First-principles data

compound; system; functional; result
Σ13 (320)[001] symmetric tilt grain boundary in fcc Cu; loading along the GB normal at 0 K, no Poisson relaxation, 50-site bicrystal cell, narrowest dimension 3.6 Å, GB separation 13 Å, cutoff 450 eV, strain from clean bicrystal length L0, σ > 0 in tension; DFT (r2SCAN); "normal stress at 0% elongation -1.1 GPa; normal stress at 3% elongation 4.6 GPa; normal stress at 6% elongation 9.1 GPa; normal stress at 9% elongation 12.8 GPa; normal stress at 12% elongation 15.6 GPa; normal stress at 12.75% elongation 15.4 GPa"
pristine bcc Mo; tension normal to (332) at 0 K, lateral lattice fixed, no shear, smallest cell so no slip is possible, tensile stress positive; RPBE; "normal stress at 33.75% elongation 40.7 GPa; normal stress at 34.5% elongation 40.7 GPa; normal stress at 36% elongation 40.5 GPa; normal stress at 39% elongation 40.0 GPa; normal stress at 42% elongation 39.6 GPa"